First-principles data

HISS gives a (010) slab of orthorhombic LaYPt₂ (Amm2) (7.6 Å film) an electronic DOS in a window of about ±0.2 eV centered on the Fermi energy of 0.579 states/eV per atom.